r2SCAN+rVV10 gives the 99Ru Mössbauer parameters of LaRuSb2 (space group P4/nmm) a Ru isomer shift relative to Ru metal of -0.57 mm/s, a Mössbauer quadrupole coupling of ruthenium of 0.00 mm/s, a principal component of the electric field gradient at the ruthenium site of 0.053 ×10²¹ V/m² and a Ru-site field-gradient asymmetry parameter of 0.00.

r2SCAN meta-GGA gives the 99Ru Mössbauer parameters of O4RuY (space group P21/c) a Ru isomer shift relative to Ru metal of 0.05 mm/s, a Mössbauer quadrupole coupling of ruthenium of 0.25 mm/s, a principal component of the electric field gradient at the ruthenium site of 3.28 ×10²¹ V/m² and a Ru-site field-gradient asymmetry parameter of 0.31.

r2SCAN meta-GGA predicts that the 99Ru Mössbauer parameters of MgNiRuSn (space group F-43m) has a Ru isomer shift relative to Ru metal of -0.61 mm/s and a Mössbauer quadrupole coupling of ruthenium of 0.00 mm/s.

r2SCAN meta-GGA gives the 99Ru Mössbauer parameters of ClCu2O8Pb2RuSr2 (space group P4/mmm) a Ru isomer shift relative to Ru metal of 0.00 mm/s, a Mössbauer quadrupole coupling of ruthenium of -1.19 mm/s, a principal component of the electric field gradient at the ruthenium site of -15.3 ×10²¹ V/m² and a Ru-site field-gradient asymmetry parameter of 0.00.

r2SCAN meta-GGA gives the 99Ru Mössbauer parameters of BMo2Ru6 (space group Fm-3m) a Ru isomer shift relative to Ru metal of -0.01 mm/s, a Mössbauer quadrupole coupling of ruthenium of -0.43 mm/s, a principal component of the electric field gradient at the ruthenium site of -5.50 ×10²¹ V/m² and a Ru-site field-gradient asymmetry parameter of 0.00.

r2SCAN meta-GGA predicts that the 99Ru Mössbauer spectrum of Mg3Ru2ZnSn3 (space group P-62m) has a Ru isomer shift relative to Ru metal of -0.72 mm/s, a Mössbauer quadrupole coupling of ruthenium of 0.57 mm/s, a principal component of the electric field gradient at the ruthenium site of 7.39 ×10²¹ V/m² and a Ru-site field-gradient asymmetry parameter of 0.00.

r2SCAN meta-GGA predicts that the 99Ru Mössbauer parameters of Ru2Y13 (space group P-1) has a Ru isomer shift relative to Ru metal of 0.36 mm/s, a Mössbauer quadrupole coupling of ruthenium of -0.10 mm/s, a principal component of the electric field gradient at the ruthenium site of -1.27 ×10²¹ V/m² and a Ru-site field-gradient asymmetry parameter of 0.79.

r2SCAN meta-GGA gives the 99Ru Mössbauer parameters of AsPRu (space group Pmn21) a Ru isomer shift relative to Ru metal of -0.32 mm/s, a Mössbauer quadrupole coupling of ruthenium of 1.21 mm/s, a principal component of the electric field gradient at the ruthenium site of 15.7 ×10²¹ V/m² and a Ru-site field-gradient asymmetry parameter of 0.87.

r2SCAN meta-GGA gives the 99Ru Mössbauer parameters of LaORuSb (space group P4/nmm) a Ru isomer shift relative to Ru metal of -0.58 mm/s, a Mössbauer quadrupole coupling of ruthenium of 0.31 mm/s, a principal component of the electric field gradient at the ruthenium site of 3.94 ×10²¹ V/m² and a Ru-site field-gradient asymmetry parameter of 0.00.

r2SCAN meta-GGA gives the 99Ru Mössbauer parameters of MgRu2Ta (space group P4/mmm) a Ru isomer shift relative to Ru metal of -0.19 mm/s, a Mössbauer quadrupole coupling of ruthenium of -0.23 mm/s, a principal component of the electric field gradient at the ruthenium site of -2.94 ×10²¹ V/m² and a Ru-site field-gradient asymmetry parameter of 0.00.

r2SCAN meta-GGA gives the 99Ru Mössbauer spectrum of HfRuPdGa (space group I-4m2) a Ru isomer shift relative to Ru metal of -0.38 mm/s, a Mössbauer quadrupole coupling of ruthenium of 0.20 mm/s, a principal component of the electric field gradient at the ruthenium site of 2.53 ×10²¹ V/m² and a Ru-site field-gradient asymmetry parameter of 0.00.

r2SCAN meta-GGA gives the 99Ru Mössbauer parameters of AuRu2Zn9 (space group P4/mmm) a Ru isomer shift relative to Ru metal of -0.69 mm/s, a Mössbauer quadrupole coupling of ruthenium of -0.08 mm/s, a principal component of the electric field gradient at the ruthenium site of -0.98 ×10²¹ V/m² and a Ru-site field-gradient asymmetry parameter of 0.00.

r2SCAN meta-GGA predicts that the 99Ru Mössbauer parameters of FeHf2Ru (space group P4/mmm) has a Ru isomer shift relative to Ru metal of 0.06 mm/s and a Mössbauer quadrupole coupling of ruthenium of 0.00 mm/s.

r2SCAN+rVV10 gives the 99Ru Mössbauer spectrum of Y3Sc3RuBi2 (space group P-62m) a Ru isomer shift relative to Ru metal of 0.25 mm/s, a Mössbauer quadrupole coupling of ruthenium of 0.53 mm/s, a principal component of the electric field gradient at the ruthenium site of 6.81 ×10²¹ V/m² and a Ru-site field-gradient asymmetry parameter of 0.00.

r2SCAN meta-GGA gives the 99Ru Mössbauer spectrum of SrRuRhP2 (space group I-4m2) a Ru isomer shift relative to Ru metal of -0.39 mm/s, a Mössbauer quadrupole coupling of ruthenium of 0.09 mm/s, a principal component of the electric field gradient at the ruthenium site of 1.19 ×10²¹ V/m² and a Ru-site field-gradient asymmetry parameter of 0.00.

r2SCAN meta-GGA predicts that the 99Ru Mössbauer parameters of Ru2TaYb (space group P4/mmm) has a Ru isomer shift relative to Ru metal of -0.09 mm/s, a Mössbauer quadrupole coupling of ruthenium of 0.17 mm/s, a principal component of the electric field gradient at the ruthenium site of 2.16 ×10²¹ V/m² and a Ru-site field-gradient asymmetry parameter of 0.00.